First-principles data

With r2SCAN+rVV10, we obtain for rhombohedral UH₂Br (R-3m, rhombohedral) a largest spin moment within a sphere of 2.15 μB.